Computed values

crystal & symmetry & system & theory & result \\
\hline
AsFeO$_{6}$V & P4$_{2}$nm & T = 300 K & r²SCAN+U & lattice thermal conductivity (a) 13 W/(m K); lattice thermal conductivity (b) 13 W/(m K); lattice thermal conductivity (c) 15 W/(m K) \\
GdMnGe2O7 & Cmme & at 300 K & r²SCAN+U & lattice thermal conductivity (a) 6.3 W/(m K); lattice thermal conductivity (b) 6.4 W/(m K); lattice thermal conductivity (c) 8.7 W/(m K) \\
Bi$_{2}$Hf$_{2}$Ni$_{4}$Sb$_{2}$Zr & I$\bar{4}$2m & T = 300 K & DFT (r2SCAN) & lattice thermal conductivity (a) 7.4 W/(m K); lattice thermal conductivity (b) 7.4 W/(m K); lattice thermal conductivity (c) 7.4 W/(m K) \\
SrGe4O9 & P321 & at 600 K & DFT (r2SCAN) & lattice thermal conductivity 1.4 W/(m K); isotopically pure lattice thermal conductivity 1.4 W/(m K); lattice thermal conductivity in 100 nm grains 1.4 W/(m K); lattice thermal diffusivity 0.49 mm²/s; isochoric heat capacity 2.93 MJ/(m³ K); heat capacity weighted anharmonic linewidth percent of frequency 4.6 \\